Simulation summary

Q: What does r²SCAN+rVV10 give for the (101) surface of CsKAl2O4 (Pbca)?
A: The γ_surf is 1.3 J/m².